Computed values

pair of bare W(110) and, as its reference, amorphous SiO2 with 4.1 OH/nm², initial uptake of TaCl5 after the inhibitor aniline (100 Pa; a layer with a one-molecule gap in each cell wherever it stays), precursor partial pressure 10 Pa; transition-state theory on r²SCAN+rVV10 (no better than guessing on published processes) (remark: this method missed its lab check on sticking probabilities; first steps on ideal surfaces, not a film's selectivity; one patch of a glass that a learned potential made; the slab has a lower form; this approach missed its lab check on selectivity; uptake on W(110) may be too high); log10 of the uptake rate ratio of W(110) to SiO2 at 250 °C 0.0; log10 of the uptake rate ratio of W(110) to SiO2 at 400 °C 0.2; log10 of the uptake rate ratio of W(110) to SiO2 at 550 °C 0.4